According to rVV10, Ga2PbBr6 (R3, rhombohedral) has an electron effective mass of 0.43 m_0.
According to PET-OMAD-S (machine-learned potential), YAlO3 (R32, rhombohedral) has a min. optical phonon freq. at Γ (imag. as negative) of 116.4 cm-1, a directionally averaged lattice thermal conductivity κ_L at 300 K of 3.536 W m-1 K-1, a κ_lat ⊥ c at 300 K of 3.868 W m-1 K-1, a lattice thermal conductivity κ_L along c at 300 K of 2.871 W m-1 K-1 and a direction-averaged lattice contribution to the thermal conductivity at 300 K with every element isotopically pure of 3.536 W m-1 K-1. When YAlO3 (orthorhombic, Pnma) is measured, the thermal conductivity is 11 W/(m K) and the thermal conductivity is 11 W/(m K) (single crystal, 300 K, undoped).
At the DFT-LDA level, Cs2SCl4IBr (I4mm, tetragonal) (remark: doubtful: it includes the strain energy of another functional's geometry) shows a heat of formation of -1.23 eV atom⁻¹.
According to r2SCANh, In2SbP (Cm) has a computed E_gap of 0.47 eV.
At the r²SCAN level, GeSiC2 (P-4m2, tetragonal) shows a volume of 11.1 Å³/atom.
According to HSE, WTaGeSi3 (Cm, monoclinic) has a heat of formation of -0.32 eV atom⁻¹.
According to rigid-ion Morse (force field), Mg4Zn3O7 (I4/mmm, tetragonal) ((001) biaxial strain, ε = -3%) has a strain energy of 20.30 meV/atom and an average in-plane stress (tensile positive) of -12.58 GPa.
At the HSE level, InAl3AsSb3 (Cm) (at 1 GPa) shows a distance from As to its farthest first-shell neighbor of 2.551 Å and a relative volume change of -1.701 %.
At the PET-OMAD-S (machine-learned potential) level, KIrSe2 (R-3m) (remark: without LO-TO splitting) shows a highest phonon wavenumber at q = 0 (without LO–TO splitting) of 218 cm-1.
According to r2SCAN+D3(BJ), LaIBr2 (Cmc21) has an average nearest-neighbor distance around Br (CN = 2) of 3.027 Å.
According to MACE-MPA-0 (machine-learned potential), PdAgN2 (R-3m, rhombohedral) has a bulk elastic modulus of 135 GPa.
At the r2SCAN+D3(BJ)-ATM level, KCN (Pmmn, orthorhombic) shows a heat of formation of -0.42 eV atom⁻¹. When KCN (Fm-3m) is measured, the formation enthalpy is -113 kJ/mol, or -0.39 eV/atom (298 K).
At the GGA-PBEsol level, Ba2SrCa7Cd2 (I4mm, tetragonal) shows a heat of formation of -0.09 eV atom⁻¹.
At the r²SCAN level, Ti3Pd5 (P4/mmm) (+3% biaxial strain in the (001) plane) shows a cell parameter a of 3.374 Å, a cell parameter along the c axis of 11.16 Å, a mass density of 8.831 g/cm3, a mean nearest-neighbor separation of 2.683 Å, a shortest center-to-vertex distance in the Pd coordination polyhedron of 2.660 Å and a distance from Pd to its farthest first-shell neighbor of 3.374 Å. Experiment gives unstrained Ti3Pd5 (tetragonal tP8, P4/mmm) a = 3.263, c = 11.436 Å.
According to HSE, Ta3InB (Pm-3m, cubic) has a min. optical phonon freq. at Γ (imag. as negative) of 99.69 cm-1.
At the MS0 level, In2ZrF6 (P-3m1, trigonal) shows an electron effective mass of 0.60 m_0.
According to PET-OMat-S (machine-learned potential), Ga4AlN2As3 (R3m, rhombohedral) has a volume of 18.4 Å³/atom.
According to HSE, SnB2TiSe6 (R-3) has a mass density of 4.678 g/cm3, a mean nearest-neighbor separation of 2.113 Å, a cell parameter a of 6.323 Å, a cell parameter along the c axis of 20.36 Å and a mean first-shell distance ⟨R⟩ for the Se site of 1.947 Å.
According to GGA-PBEsol, KIn2F7 (Cmmm) (remark: doubtful) has a harmonic mean of the directional hole effective masses of 3.983 m_0.
At the GGA-PBEsol level, AlNbMo4 (P-3m1) shows a computed E_gap of 0.00 eV.
According to DFT-LDA, PtPd2 (P-3m1, trigonal) has a DOS within ~0.2 eV of E_F of 1.885 states/eV per atom and an average Fermi velocity of 3.162 10⁵ m/s.
At the HSE level, Rh5Cu (P4/mmm, tetragonal) (remark: without LO-TO splitting) shows a highest phonon wavenumber at q = 0 (without LO–TO splitting) of 253 cm-1.
At the DFT-LDA level, Cu3As (Pm-3m, cubic) shows a min. optical phonon freq. at Γ (imag. as negative) of -111.5 cm-1.
At the MACE-MPA-0 (machine-learned potential) level, ZnGeSe3 (R-3, rhombohedral) shows a single-crystal elastic constant C44 of 2.04 GPa and a Poisson's ratio from the Hill-averaged bulk and shear moduli of 0.350.
At the GGA-PBEsol level, Mg6PtIn2 (P-62m) (remark: without LO-TO splitting) shows a highest phonon wavenumber at q = 0 (without LO–TO splitting) of 261 cm-1.
At the r²SCAN level, AlFeO3 (Amm2, orthorhombic) (remark: not the ground state) shows a computed E_gap of 0.25 eV.
At the GGA-PBEsol level, Nb5Cu (Cmmm) shows a min. optical phonon freq. at Γ (imag. as negative) of 110.7 cm-1.
According to r²SCAN, TiNbC (Cm, monoclinic) has a DOS within ~0.4 eV of E_F of 0.647 states/eV per atom.
According to TPSS, CsAcSe2 (P63/mmc, hexagonal) ((11-20) biaxial strain, ε = -0.8%) has a strain energy of 0.891 meV/atom and an average in-plane stress (tensile positive) of -0.436 GPa.
According to HSE12s, CaZn2 (Fd-3m) has a computed E_gap of 0.00 eV.
At the HSE level, ScPd5Sb (P4/mmm, tetragonal) shows a DOS within ~0.2 eV of E_F of 0.146 states/eV per atom.
According to SOGGA, Ba2Cu2HfSe4S (Cm, monoclinic) has a volume of 23.1 Å³/atom.